Calculated properties

formula; space group; system; theory; remark; result
K2CdCl4; C2/m; -; PBEsol; -; "shear modulus (Hill average) 9.15 GPa; Young's modulus (Hill average) 23.27 GPa; highest zone-centre vibration of the computed cell 236.7 cm⁻¹; Poisson's ratio (Hill average) 0.271; longitudinal speed of sound in a polycrystal 3.147 km/s; transverse speed of sound in a polycrystal 1.763 km/s"
Cu2GaPSe4; I-42m; -; r²SCAN; -; energy of formation -0.2 eV/atom
Pd2Zr; I4/mmm, #139; lattice fixed to that of TiPd2; WC; -; lowest optical phonon at the zone centre (negative if imaginary) 181.6 cm⁻¹
Ga3InSb2As2; R3m, #160; -; r²SCAN; doubtful; lattice thermal conductivity along the c axis at 300 K 13.32 W/(m K)
Nb2TaC2; R-3m, #166; -; HSE06; -; calculated band gap 0.0 eV
ZnNi2V; P4/mmm, #123; lattice fixed to that of VRu2Zn; r²SCAN; -; "density of states within about 0.2 eV of the Fermi level 0.724 states/eV per atom; mean Fermi velocity 2.652 10⁵ m/s; spin polarisation near the Fermi level 2.62 %; largest spin moment on one atom 1.450 μB; Drude plasma energy (mean over directions) 3.587 eV; Drude plasma energy (in the basal plane) 3.741 eV"
ZnCdCaS3; Cm, #8; -; r²SCAN; -; "density 3.485 g/cm³; mean distance to the nearest neighbour 2.437 Å; lattice constant a 13.77 Å; lattice constant b 4.089 Å; lattice constant c 5.874 Å; β of the conventional cell 115.1 °"
CuWTi2; P4/mmm, #123; -; LDA; -; volume 14 Å³/atom
SnHf2S2Se4; P3m1, #156; -; MS1; -; mean electron mass 0.45 m_e
Ga2CuPd; P4/mmm, #123; -; r2SCAN+D3(BJ)-ATM; -; "density of states within about 0.2 eV of the Fermi level 0.206 states/eV per atom; mean Fermi velocity 11.45 10⁵ m/s"
NbVZrN3; P3m1, #156; -; HSE12s; doubtful: the run may have ended in a false, metastable or unconverged electronic or spin state; density of states within about 0.2 eV of the Fermi level 0.341 states/eV per atom
GaHfCo2; P4/mmm, #123; -; PBEsol+DMFT; -; "largest lasting moment of a d shell in the paramagnet 0.176 μB; largest instantaneous moment of a d shell 1.420 μB; mass enhancement of the quasiparticles 1.311"
NaKRbP; F-43m, #216; -; LDA; -; bulk modulus 25 GPa
In2ScYN4; P4mm, #99; -; PET-OMAD-S (machine-learned potential); -; lowest optical phonon at the zone centre (negative if imaginary) 103.0 cm⁻¹
TiZrAl4O10; Amm2, #38; -; PBEsol; doubtful; mean electron mass 3.80 m_e
cubic TiC; -; ε = +1.5% along [001], all other strain components zero; PBEsol; -; "density of states within about 0.2 eV of the Fermi level 0.150 states/eV per atom; mean Fermi velocity 5.602 10⁵ m/s; Drude plasma energy (mean over directions) 3.583 eV; Drude plasma energy (in the basal plane) 3.580 eV; Drude plasma energy (along c) 3.590 eV; resistivity times mean free path, ρλ (mean over directions) 23.42 10⁻¹⁶ Ω m²"
InB3As2SbP; Pm, #6; -; PET-MAD-S 1.6 (machine-learned potential); -; bulk modulus 74 GPa
BiHgBaH; P4/nmm, #129; -; LDA; -; lowest optical phonon at the zone centre (negative if imaginary) 25.24 cm⁻¹
NbTaSiC3; P3m1, #156; -; PET-OMat-S (machine-learned potential); without LO-TO splitting; top optical phonon 701 cm-1
NbTaBaO6; Cm, #8; -0.75% uniaxial strain parallel to [001]; r2SCAN+SOC; -; calculated band gap 4.1 eV
Pt6VTiSc4; C2/m, #12; -; PBEsol; -; bulk modulus 161 GPa
Cd5S2Se3; R3m, #160; -; HSE06; -; lowest optical phonon at the zone centre (negative if imaginary) 26.65 cm⁻¹
MgRuY2; P4/mmm, #123; -; HSE06; -; "density of states within about 0.2 eV of the Fermi level 0.418 states/eV per atom; mean Fermi velocity 4.362 10⁵ m/s; shear modulus (Hill average) 32.50 GPa; Young's modulus (Hill average) 82.02 GPa; elastic constant C11 150.2 GPa; elastic constant C12 23.79 GPa"
CuSrGe3; I4mm, #107; -; vdW-DF-C09; -; density of states within about 0.2 eV of the Fermi level 0.249 states/eV per atom